According to r²SCAN+D4, Cl2 S1 (P2₁, monoclinic) has a cell volume per atom of 28.7 Å^3/atom.